Calculated properties

amorphous InGaZnO4, O atom (of a hydroxyl; neighbours Zn at 2.00 Å (which has 5 O), Zn at 2.07 Å (4 O), In at 2.16 Å (6 O); H at 0.994 Å; 0.99 Å from the defect) at interstitial H (charge +1; as a hydroxyl; nearest metals Zn at 2.3 Å, Zn at 2.4 Å, Zn at 2.5 Å, In at 2.5 Å and In at 2.7 Å), 1 eV broadening, energy scale calibrated to ZnO's measured peak / r²SCAN with a full core hole (remark: such values missed their lab check; a learned potential made the glass) / O K-edge absorption onset at a cross section of 0.25 Mb: 533.96 eV / O K-edge absorption centroid position in the 528–548 eV window: 539.52 eV / O K-edge XAS peak position (1st of 2 peaks): 538.0 eV / position of the 2nd of 2 oxygen K-edge absorption peaks: 539.8 eV